Formula; Space group; Case; Theory; Remark; Surface energy σ [J m⁻²]
ScInGa2N4; C2/m; (010) surface, 6.3 Å film; DFT (LDA); doubtful: it includes the strain energy of another functional's geometry; 1.87